First-principles data

BaSiBi (Cmcm) by DFT (r2SCAN) -> volume 33.6 Å³ per atom
Lu$_2$RuB$_6$ (Pbam) by PBEsol+DMFT at 600 K with a fixed double counting, paramagnetic -> paramagnet's gap by DMFT 0.0 eV, mass enhancement by DMFT 1.00, electronic heat capacity coefficient γ by DMFT, per formula unit 2.1 mJ/(mol K²), largest instantaneous local moment along one axis by DMFT 1.48 μB, paramagnet's largest lasting local moment along one axis by DMFT 0.00 μB